{"formula": "the reaction TaBr5* → TaBr4* + Br* on Si-terminated TaSi2(10-12) precovered with 6.5 CH3 per nm²", "case": "1.53 nm² cell", "xc": "optB88-vdW//rev-vdW-DF2", "remark": "the same calculation in rev-vdW-DF2 missed its lab check on clean surfaces' barriers; the surface itself rearranges; the saddle has no imaginary mode on a rigid slab; the layer rearranges into a higher form than its reference, and a lower one may exist; getting through the layer probably has a higher barrier", "activation barrier relative to the adsorbed reactant [eV]": 0.57}
{"formula": "initially bare TiN(100), with N replaced by 3 F at 1.4 per nm²", "case": "recoil ejection of TiF2 from the surface, collective kick of the TiF2 unit (shared ligands in) along the surface normal, outward, 4 Ti–N and 4 F–Ti bonds to the surface, Ti at −1.79 Å relative to the highest atom, 0.71 nm² cell, 0 K", "xc": "r2SCAN molecular dynamics", "remark": "not checked against measurements", "estimated outward kinetic energy of the ejected TiF2 after a recoil of 9.158 eV [eV]": 0.50, "estimated outward kinetic energy of the ejected TiF2 after a recoil of 13.08 eV [eV]": 4.16}
{"formula": "Al3Sc (scandium trialuminide)", "sg": "#221", "case": "L1₂, (110) plane, [001] shear direction, other stresses zero", "xc": "DFT (r2SCAN)", "ΔV/V0 at shear strain γ = 1.4% [%]": 0.0, "ΔV/V0 at shear strain γ = 3.5% [%]": 0.1, "ΔV/V0 at shear strain γ = 7% [%]": 0.6, "ΔV/V0 at shear strain γ = 10.5% [%]": 1.3, "ΔV/V0 at shear strain γ = 14% [%]": 2.3, "ΔV/V0 at shear strain γ = 17.5% [%]": 3.6}
{"formula": "Si4O5N2 (amorphous)", "case": "reaction Si-O + H2 → Si-H + H-O of one molecule with one Si-O bond, for one representative 1.62 Å Si–O bond, attacked Si coordinated by 3 O and 1 N, leaving O by 2 Si, Si–O–Si angle 124°", "xc": "PBE0-D3(BJ) on r2SCAN+rVV10 geometries", "remark": "the same calculation in r2SCAN+rVV10 missed its lab check on reaction energies; a learned potential made the glass; the attacked bond doesn't fully break", "energy of the product minus that of the free molecule plus the empty glass [eV]": 1.93}
{"formula": "ZB gallium arsenide", "case": "B substitutional on Ga paired with a vacant As site, charge 0, spin 1/2, about Cs symmetry, nucleus: As with 4 Ga at 2.45 to 2.46 Å, 5.87 Å from the atom with the most spin, mean of 2 alike", "xc": "PBEsol on HSE06 geometries", "remark": "this charge is never the stable one", "quadrupole coupling constant e²qQ/h of ⁷⁵As [MHz]": 11.9, "net unpaired spin inside the atomic Voronoi polyhedron [electrons]": 0.020}
{"formula": "the gas-phase oxidative addition Ru(chd)(CO)2 + PH3 → RuH(PH2)(chd)(CO)2", "case": "chd: 1,3-cyclohexadiene", "xc": "transition-state theory with Eckart tunneling on r2SCAN-D4//ωB97X-D3(BJ)", "remark": "the same calculation in ωB97M-V missed its lab check on rates; overstated, as the saddle lies below the reactants; may be far slower at low pressure; the pair may be trapped as a complex", "log10 of the bimolecular rate constant in cm³/(molecule·s) at 100 °C (high-pressure limit)": -9.4, "log10 of the bimolecular rate constant in cm³/(molecule·s) at 200 °C (high-pressure limit)": -9.4, "log10 of the bimolecular rate constant in cm³/(molecule·s) at 300 °C (high-pressure limit)": -9.7, "log10 of the bimolecular rate constant in cm³/(molecule·s) at 400 °C (high-pressure limit)": -10.2}
{"formula": "monoclinic zirconia", "sg": "#14", "case": "Ta substitutional on Zr paired with an Y substitutional on Zr, charge -1, spin 1/2, about C1 symmetry, nucleus: Ta with 7 O at 2.01 to 2.24 Å, part of the defect and with the most spin", "xc": "hybrid DFT (HSE06)", "remark": "transition-metal guests' couplings missed their lab check; the orbital term is left out, and may be large; the isotropic part lacks core polarization; in a test radical the isotropic part was over 25% off the all-electron value", "dipolar hyperfine coupling constant of ¹⁸¹Ta (T in A∥ = a_iso + 2T) [MHz]": -64.9}
{"formula": "a-In2O3", "case": "O atom (bonded to 4 In at 2.06 to 2.39 Å), quenched sample no. 6, free of defects", "xc": "LAK on r2SCAN geometries", "remark": "such values missed their lab check; a learned potential made the glass", "¹⁷O quadrupole coupling C_Q (eQV_zz/h) [MHz]": -1.46}